Calculated properties

SiI₂ adsorbate on Mo₅Si₃(110), Si-terminated by RPBE//rev-vdW-DF2 (remark: the same calculation in rev-vdW-DF2 missed its lab check) => adsorption energy E_ads (negative = bound) -1.84 eV, energy of formation from HI(g), SiH₄(g) and H₂(g) -1.86 eV